At the r2SCAN level, Y5Ru3 (P4/ncc, #130) shows an elastic shear modulus of 32 GPa and a Young modulus of 84 GPa.
According to PBEsol, BaLa11 (P-3m1, #164) has a bulk elastic modulus of 25 GPa.
According to r2SCAN, Zr5Sn4N3 (P-3m1, #164) has a formation enthalpy of -1.05 eV atom⁻¹.
According to r2SCAN, Cu2SiO3 (P63/m, #176) has a cell volume per atom of 13.0 Å³ per atom.
According to r2SCAN, K5Nb12O32 (P2/m, #10) has a cell volume per atom of 15.1 Å³ per atom.
At the r2SCAN level, MnP-type MoAs shows a mass density of 8.72 g/cc, a signed distance to the hull of all other phases (positive above) of 44 meV/atom, a cohesive energy (E_coh) of 4.52 eV atom⁻¹ and a total density of states (TDOS) at E_F of 0.51 per eV per atom.
At the PBE0 level, Cs3Pb4CuF12 (P2/m, #10) shows a net magnetic moment μ of 0.00 Bohr magnetons per atom.
At the r2SCAN level, YGaC (Cmcm, #63) shows a bulk elastic modulus of 109 GPa.